Computed values

At the r²SCAN+rVV10 level, the reaction Mg(C5H5)2(g) → MgC5H5* + C5H5* (dissociative adsorption; MgC5H5 goes to the P atom and C5H5 to the Ga atom) at two bonded surface atoms (bare Ga and bare P) on clean GaP (110) (surface supercell of 1.25 nm²) (remark: the saddle covers only part of the step) shows a transition-state interatomic distance of the Mg–P bond made in the reaction of 2.79 Å, a transition-state interatomic distance of the C–Ga bond made in the reaction of 2.78 Å, a TS bond length r(Mg–C), shortest of 5 bonds broken in the reaction of 2.29 Å, a length of the longest of 5 scissile Mg–C bonds in the TS geometry of 3.51 Å and a lower bound on the imaginary vibrational wavenumber of the transition state of 47 cm-1.